Simulation summary

We ran a mean-field microkinetic model on RPBE//rev-vdW-DF2 (worse than guessing on published processes) on thermal ALD of CuAl2 on Al/Cu-terminated θ-CuAl2(101) from [Cu(Me-amd)]2, then Al(CH3CH(CH2)CH3)3 (doses: 10 Pa for 2 s then 100 Pa for 10 s, with 5 s purges, Me-amd: N,N'-dimethylacetamidinate) (remark: this model missed its lab check; growth from the precursor alone may be false; the precursor already loosens a ligand as it lands; the model has no sink for the precursor's carbon, so any that stays limits growth; saturation is unsure, as dense layers rebuild the surface; no growth of CuAl2, with solid AlN favoured; that may be false, as this functional puts deposition too far uphill; the amount may depend on the film's assumed reach) and found that its net Al growth per cycle at 200 °C is 0.014 atoms/nm² and its net Cu growth per cycle at 200 °C is 0.048 atoms/nm².
We ran a mean-field microkinetic model on rev-vdW-DF2 (worse than guessing on published processes) on thermal ALD of RuAl on Al/Ru-terminated RuAl(110) from RuCl4, then Al(CH3CH(CH2)CH3)3 (doses: 10 Pa for 2 s then 100 Pa for 10 s, with 5 s purges) (remark: this model missed its lab check; growth from the precursor alone may be false; self-limited growth, off the film's composition, with solid C favoured; the amount may depend on the film's assumed reach; the cycles swing, perhaps falsely, and their mean is taken) and found that its net Al growth per cycle at 300 °C is 28 atoms/nm² and its net Ru growth per cycle at 300 °C is 16 atoms/nm².
We ran a mean-field microkinetic model on optB88-vdW//rev-vdW-DF2 (worse than guessing on published processes) on thermal ALD of CuAl on Al/Cu-terminated η2-CuAl(001) (axes b < c < a) from Cu(hfac)(vtms), then AlI3, then H2 (doses: 10 Pa for 2 s then 100 Pa for 10 s then 100 Pa for 10 s, with 5 s purges, hfac: hexafluoroacetylacetonate, vtms: vinyltrimethylsilane, SiC5H12) (remark: this model missed its lab check; the precursor already loosens a ligand as it lands; the model has no sink for the precursor's carbon, so any that stays limits growth; saturation is unsure, as dense layers rebuild the surface; no growth of CuAl, with solid Al2O3 favoured; that may be false, as this functional puts deposition too far uphill) and found that its net Al growth per cycle at 100 °C is -0.0069 atoms/nm², its net Cu growth per cycle at 100 °C is 0.00 atoms/nm², its net Al growth per cycle at 300 °C is -0.049 atoms/nm² and its net Cu growth per cycle at 300 °C is 0.00 atoms/nm².
We ran a mean-field microkinetic model on r2SCAN+rVV10//rev-vdW-DF2 (worse than guessing on published processes) on thermal ALD of Ni2Al3 on Al-terminated Ni2Al3(10-11) from NiCp(NO), then Al(CH3CH(CH2)CH3)3 (doses: 10 Pa for 2 s then 100 Pa for 10 s, with 5 s purges) (remark: this model missed its lab check; growth from the precursor alone may be false; the model has no sink for the precursor's carbon, so any that stays limits growth; no growth of Ni2Al3, with solid C favoured; that may be false, as this functional puts deposition too far uphill; the co-reactant alone keeps depositing its own metal) and found that its net Al growth per cycle at 300 °C is 0.00 atoms/nm², its net Ni growth per cycle at 300 °C is 0.00 atoms/nm², its net Al growth per cycle at 400 °C is 0.00 atoms/nm² and its net Ni growth per cycle at 400 °C is 0.00 atoms/nm².
We ran a mean-field microkinetic model on optB88-vdW//rev-vdW-DF2 (worse than guessing on published processes) on thermal ALD of NiAl on Al/Ni-terminated NiAl(110) from NiCp(NO), then Al(N(CH3)2)3, then H2 (doses: 10 Pa for 2 s then 100 Pa for 10 s then 100 Pa for 10 s, with 5 s purges) (remark: this model missed its lab check; the model has no sink for the precursor's carbon, so any that stays limits growth; saturation is unsure, as dense layers rebuild the surface; no growth of NiAl, with solid Al2O3 favoured; that may be false, as this functional puts deposition too far uphill) and found that its net Al growth per cycle at 400 °C is 0.00 atoms/nm² and its net Ni growth per cycle at 400 °C is 0.00 atoms/nm².
When thermal ALD of TiAl on Al-terminated γ-TiAl(110) using sequential pulses of TiF4, Al(CH3)2Cl and H2 (doses: 10 Pa for 2 s then 100 Pa for 10 s then 100 Pa for 10 s, with 5 s purges) is calculated with a mean-field microkinetic model on rev-vdW-DF2 (worse than guessing on published processes) (remark: this model missed its lab check; saturation is unsure, as dense layers rebuild the surface; no growth of TiAl, with solid TiC favoured; that may be false, as this functional puts deposition too far uphill), the net Al growth per cycle at 200 °C is 0.014 atoms/nm² and the net Ti growth per cycle at 200 °C is 0.00 atoms/nm².